Computed values

compound, space group, functional, result
Y₈Sn₃AsTe₄, "R3̄m, #166", r²SCAN+rVV10, number of electrons in occupied 4d states per Y atom 2.0; number of electrons in occupied 5s states per Sn atom 1.3; EF-referenced center of mass of the occupied Sn 5s partial DOS -7.37 eV; number of electrons in occupied 5p states per Sn atom 3.3; EF-referenced center of mass of the occupied Sn 5p partial DOS -1.69 eV; number of electrons in occupied 4s states per As atom 1.5
Y₁₀In₃As₃, "P6̄2m, #189", r²SCAN, number of electrons in occupied 4d states per Y atom 2.0; EF-referenced center of mass of the occupied Y 4d partial DOS -1.70 eV; number of electrons in occupied 5s states per In atom 1.2; EF-referenced center of mass of the occupied In 5s partial DOS -5.68 eV; number of electrons in occupied 5p states per In atom 2.6; EF-referenced center of mass of the occupied In 5p partial DOS -1.42 eV
ZnGaCrO4, Imma, r²SCAN+U, number of electrons in occupied 3d states per Cr atom 4.1; centre of gravity of the occupied Cr 3d states with respect to the top of the valence band -1.86 eV; number of electrons in occupied 2p states per O atom 5.1; centre of gravity of the occupied O 2p states with respect to the top of the valence band -3.33 eV
CsTl₃Br₆, "P2₁/c, #14", r²SCAN+rVV10, number of electrons in occupied 5p states per Cs atom 6.0; centre of gravity of the occupied Cs 5p states with respect to the top of the valence band -7.09 eV; number of electrons in occupied 6s states per Tl atom 1.7; centre of gravity of the occupied Tl 6s states with respect to the top of the valence band -3.90 eV; number of electrons in occupied 6p states per Tl atom 1.0; number of electrons in occupied 4p states per Br atom 5.4
CH4LiO3P, P21/c, r²SCAN+rVV10, number of electrons in occupied 1s states per H atom 0.7; centre of gravity of the occupied H 1s states with respect to the top of the valence band -5.59 eV; number of electrons in occupied 2p states per C atom 3.6; centre of gravity of the occupied C 2p states with respect to the top of the valence band -3.32 eV; number of electrons in occupied 3p states per P atom 1.4; centre of gravity of the occupied P 3p states with respect to the top of the valence band -5.18 eV
BaPt₂Ga, "R3̄m, #166", r²SCAN, number of electrons in occupied 4p states per Ga atom 2.4; EF-referenced center of mass of the occupied Ga 4p partial DOS -3.45 eV
CaAu₂Zn₂, "P4/nmm, #129", r²SCAN, number of electrons in occupied 5d states per Au atom 9.8; EF-referenced center of mass of the occupied Au 5d partial DOS -4.92 eV; number of electrons in occupied 3d states per Zn atom 10; EF-referenced center of mass of the occupied Zn 3d partial DOS -7.56 eV
Sr₃Bi₉Ta₇SiO₃₆, "P1, #1", r²SCAN, number of electrons in occupied 6s states per Bi atom 1.8; centre of gravity of the occupied Bi 6s states with respect to the top of the valence band -8.11 eV; number of electrons in occupied 6p states per Bi atom 1.3; centre of gravity of the occupied Bi 6p states with respect to the top of the valence band -3.42 eV; number of electrons in occupied 5d states per Ta atom 2.4; centre of gravity of the occupied Ta 5d states with respect to the top of the valence band -4.02 eV
MgGaSn₂, "P4/mmm, #123", r²SCAN, number of electrons in occupied 4s states per Ga atom 1.5; EF-referenced center of mass of the occupied Ga 4s partial DOS -4.80 eV; number of electrons in occupied 4p states per Ga atom 1.6; EF-referenced center of mass of the occupied Ga 4p partial DOS -4.58 eV; number of electrons in occupied 5s states per Sn atom 1.6; EF-referenced center of mass of the occupied Sn 5s partial DOS -6.79 eV
Sn₈Bi, "I4/mmm, #139", r²SCAN, number of electrons in occupied 6p states per Bi atom 3.0; EF-referenced center of mass of the occupied Bi 6p partial DOS -2.99 eV
Ti2Pd3Al, Cmmm, r²SCAN, number of electrons in occupied 3d states per Ti atom 2.8; EF-referenced center of mass of the occupied Ti 3d partial DOS -1.78 eV; number of electrons in occupied 4d states per Pd atom 9.3; EF-referenced center of mass of the occupied Pd 4d partial DOS -3.92 eV; number of electrons in occupied 3p states per Al atom 2.4; EF-referenced center of mass of the occupied Al 3p partial DOS -3.76 eV
C₂H₄F₇OSb, "P2₁/c, #14", r²SCAN+rVV10, number of electrons in occupied 5s states per Sb atom 0.6; centre of gravity of the occupied Sb 5s states with respect to the top of the valence band -6.47 eV; number of electrons in occupied 5p states per Sb atom 0.8; centre of gravity of the occupied Sb 5p states with respect to the top of the valence band -3.34 eV; number of electrons in occupied 1s states per H atom 0.7; centre of gravity of the occupied H 1s states with respect to the top of the valence band -3.97 eV
Tl₂Te₃O₇, "P1̄, #2", r²SCAN, number of electrons in occupied 5p states per Te atom 1.9; centre of gravity of the occupied Te 5p states with respect to the top of the valence band -4.32 eV; number of electrons in occupied 2p states per O atom 5.0; centre of gravity of the occupied O 2p states with respect to the top of the valence band -2.75 eV
BaMgPd₂In₄, "Amm2, #38", r²SCAN, number of electrons in occupied 5p states per In atom 2.3; EF-referenced center of mass of the occupied In 5p partial DOS -2.74 eV
TiTa₂Ru₅B₂, "P4/mbm, #127", r²SCAN, number of electrons in occupied 2p states per B atom 2.5; EF-referenced center of mass of the occupied B 2p partial DOS -4.66 eV
CaIn₂SnTe₄, "P2/m, #10", r²SCAN+rVV10, number of electrons in occupied 5s states per In atom 1.5; EF-referenced center of mass of the occupied In 5s partial DOS -4.42 eV; number of electrons in occupied 5p states per In atom 1.5; number of electrons in occupied 5s states per Sn atom 1.8; EF-referenced center of mass of the occupied Sn 5s partial DOS -6.30 eV; number of electrons in occupied 5p states per Sn atom 2.0